Within GAM, Ga6P2AsSb3 (P3m1, #156) (+1.2% uniaxial deformation along [0001]) (remark: without LO-TO splitting) is found to have a maximum zone-center phonon frequency (no LO-TO splitting) of 336 cm⁻¹. Co3Ni2Rh (P4/mmm, #123) was studied in MACE-MPA-0 (machine-learned potential) (remark: without LO-TO splitting), where its maximum zone-center phonon frequency (no LO-TO splitting) equals 241 cm⁻¹.